DFT results

crystal & symmetry & theory & orbital-resolved DOS at E_F for Ba 5d (eV⁻¹ per Ba atom) & orbital-resolved DOS at E_F for Y 4d (eV⁻¹ per Y atom) \\
\hline
tetragonal BaY2Mg3 & P4/mmm & r2SCAN & 1.15 & 1.50 \\